DFT results

At the DFT-r2SCAN level, ordered Pb₂CdSe₂.₅S₀.₅ (space group C2/m, #12) (remark: doubtful: the cell and its end members may not have kept one structure) shows an energy of mixing from Pb2CdS3 and Pb2CdSe3 in the Immm structure of 1.600 meV/atom.